DFT-HSE06 gives a (0001) slab of hcp Ca (9.6 Å film) (remark: doubtful: it includes the strain energy of another functional's geometry) a surface energy of 0.46 J/m2.

SevenNet-0 (machine-learned potential) predicts that a (110) slab of PdCo$_2$Fe$_3$ (space group P4/mmm) (7.7 Å film) has a surface energy of 1.79 J/m2.